Calculated properties

Pd₃Be₁₆Zn₅ (space group P-43m) | r2SCAN | net magnetic moment μ 0.00 Bohr magnetons per atom
Ti₆Hg₂O₃ (space group P-3m1) | r2SCAN (remark: the magnetic order is undecided) | net magnetic moment μ 0.00 Bohr magnetons per atom
BeGa2O4 (space group Pnma) | HSE06 | net magnetic moment μ 0.00 Bohr magnetons per atom
Au₄MoO₅ (space group I-4) | r2SCAN+U | net magnetic moment μ 0.00 Bohr magnetons per atom
Na₂La₂Mn₂AlO₁₀ (space group I4/mmm) | r2SCAN (remark: the magnetic order is undecided) | net magnetic moment μ 0.36 Bohr magnetons per atom
Y₆ScMg₂₂ (space group R3m) | r2SCAN | net magnetic moment μ 0.00 Bohr magnetons per atom
Zn₄B₆O₁₂S (space group I-43m) | r2SCAN | net magnetic moment μ 0.00 Bohr magnetons per atom
Li₂HgGaAlS₅ (space group C2) | r2SCAN | net magnetic moment μ 0.00 Bohr magnetons per atom
Tm₂Hf₂O₇ (space group Ama2) | HSE06 (remark: 4f moments left out) | net magnetic moment μ 0.00 Bohr magnetons per atom
Li24V8O31(O2) (space group Cm) | r2SCAN | net magnetic moment μ 0.00 Bohr magnetons per atom
CaCo₂O₄ (space group I4₁/a) | r2SCAN+U | net magnetic moment μ 0.00 Bohr magnetons per atom
NaNb8C6S4 (space group P2/m) | r2SCAN | net magnetic moment μ 0.00 Bohr magnetons per atom
delafossite CuCrO₂ | r2SCAN | net magnetic moment μ 0.00 Bohr magnetons per atom
FeNbO₄ (space group Pmma) | r2SCAN+U | net magnetic moment μ 0.00 Bohr magnetons per atom
IrO₃ (space group R-3c) | r2SCAN | net magnetic moment μ 0.00 Bohr magnetons per atom
Sc₂C (space group R-3m) | r2SCAN (remark: the magnetic order is undecided) | net magnetic moment μ 0.06 Bohr magnetons per atom